Calculated properties

CsRbSe [P4/nmm], (100) surface, 8.6 Å film; HSE06@PBE; E$_{vac}$ − E$_{CBM}$: 1.61 eV
cinnabar-type mercury selenide, (10$\bar{1}$0) surface, 13.5 Å film; DFT-LDA; E$_{vac}$ − E$_{CBM}$: 5.00 eV
AgAlSSe [Cc, #9], (010) surface, 4.2 Å film; GGA-PBE; E$_{vac}$ − E$_{CBM}$: 3.49 eV
Al$_{4}$In$_{2}$TeSe$_{3}$S$_{2}$, freestanding sheet; GGA-PBE (remark: doubtful); E$_{vac}$ − E$_{CBM}$: 3.83 eV
Ge2NBr [Pmn21], sheet, 1 layer; DFT-LDA; E$_{vac}$ − E$_{CBM}$: 4.54 eV
Hg$_{2}$SSe [Cm, #8], (010) surface, 4.3 Å film; GGA-PBE; E$_{vac}$ − E$_{CBM}$: 3.79 eV
HfSnS$_{4}$ [P2$_{1}$, #4], (100) surface, 6.2 Å film; RPBE; E$_{vac}$ − E$_{CBM}$: 4.91 eV
InAlP$_{2}$, (11$\bar{2}$0) slab, about 8 Å thick ({110} on the underlying cubic axes), with N for the outermost P; GGA-PBE; E$_{vac}$ − E$_{CBM}$: 4.31 eV
rock salt potassium chloride, (001) surface, 15.6 Å film; HSE06 hybrid DFT; E$_{vac}$ − E$_{CBM}$: 0.97 eV; vs expt.: KCl (Fm-3m): electron affinity 0.413 eV
Sc$_{3}$In$_{2}$GaN$_{6}$ [C2/m, #12], (100) surface, 14.5 Å film; r2SCAN meta-GGA; E$_{vac}$ − E$_{CBM}$: 4.06 eV
GaAl$_{2}$Sb$_{3}$ [P3m1, #156], (11$\bar{2}$0) surface, 4.3 Å film; r²SCAN+rVV10; E$_{vac}$ − E$_{CBM}$: 3.72 eV
In$_{2}$GaP$_{2}$Sb [P3m1, #156], (11$\bar{2}$0) surface, 6.4 Å film; GGA-PBE; E$_{vac}$ − E$_{CBM}$: 4.48 eV